Simulation summary

Compound & Space group & System & Method & Remark & Result \\
\hline
rhombohedral Hg1 K1 N3 O6 & R3 & - & PBEsol+U & - & computed smallest direct gap 2.001 eV \\
tetragonal Fe2 Sn1 Ti1 & P4/mmm & on the lattice of TiFe2Al & HSE & - & computed smallest direct gap 0.499 eV; highest spin magnetic moment among all atomic sites 0.000 μ_B \\
monoclinic ordered Pb2ZnSe1.5Te1.5 & C2/m & at 3 GPa & HSE & - & computed smallest direct gap 0.992 eV \\
orthorhombic C1 Si5 & C222 & +4.5% biaxial strain in the (010) plane, other dimensions held & GFN1-xTB (tight binding) & doubtful: the gap is so narrow that the bands may be crossed or inverted & computed smallest direct gap 0.142 eV \\